First-principles data

When a neutral Mg-on-Pt antisite defect (site 2 of 4) in Al2Pt9Mg (space group No. 123) (48-atom cell) is calculated with r2SCAN, the density of states within about 0.4 eV of the Fermi level is 0.570 states/eV per atom.
When Ir3TaSi2 (space group No. 123) is calculated with OFR2, the density of states within about 0.4 eV of the Fermi level is 0.470 states/eV per atom.
When Hf2VSnS8 (space group P2/m) is calculated with rVV10, the density of states within about 0.4 eV of the Fermi level is 0.328 states/eV per atom, the spin polarisation near the Fermi level is 71.88 %, the shear modulus (Hill average) is 22.54 GPa, the Young's modulus (Hill average) is 56.46 GPa, the largest spin moment on one atom is 1.029 μB and the Poisson's ratio (Hill average) is 0.252.
When WNb2HfC4 (space group No. 8) is calculated with PBEsol, the density of states within about 0.4 eV of the Fermi level is 0.336 states/eV per atom, the shear modulus (Hill average) is 215.2 GPa, the Young's modulus (Hill average) is 527.0 GPa, the Poisson's ratio (Hill average) is 0.225, the longitudinal speed of sound in a polycrystal is 7.353 km/s and the transverse speed of sound in a polycrystal is 4.381 km/s.
When a neutral Pd-on-Pt antisite defect (next to 4 Pd and 8 Pt) in NiPdPt6 (space group No. 123) (32-atom cell) is calculated with r2SCAN (remark: doubtful: the cells may be in different spin or electronic states, so their differences needn't come from the stated change), the density of states within about 0.4 eV of the Fermi level is 1.117 states/eV per atom, the spin polarisation near the Fermi level is -15.40 %, the net spin moment of the cell is 8.829 μB and the largest spin moment on one atom is 1.161 μB.
When a Se-on-Te substitution in Ca3NTe (space group No. 166) (1 in 7) is calculated with rMS-RPBEl, the density of states within about 0.4 eV of the Fermi level is 0.363 states/eV per atom.
When Au substituting for Ru in RuO2 (space group Pa-3) (1 in 16) is calculated with OFR2, the density of states within about 0.4 eV of the Fermi level is 0.506 states/eV per atom.
When a Sn-on-Al substitution (4-fold site) in Al5InBa5 (space group No. 187) (1 in 15) is calculated with MS-B86bl, the density of states within about 0.4 eV of the Fermi level is 0.614 states/eV per atom.
When a Cd-on-Al substitution (next to 6 Al, 6 Cu and 2 Ni) in Al5Cu2NiIr2 (space group No. 38) (1 in 20) is calculated with r2SCAN, the density of states within about 0.4 eV of the Fermi level is 0.260 states/eV per atom.
We ran PBEsol on a Cu-on-Sn substitution in D019 SnTi3 (space group No. 194) (1 in 6) and found that its density of states within about 0.4 eV of the Fermi level is 1.187 states/eV per atom.
When Cr31Sb (space group No. 119) is calculated with r2SCAN, the density of states within about 0.4 eV of the Fermi level is 0.757 states/eV per atom.
We ran SOGGA on Si11C (space group No. 115) and found that its density of states within about 0.4 eV of the Fermi level is 0.076 states/eV per atom.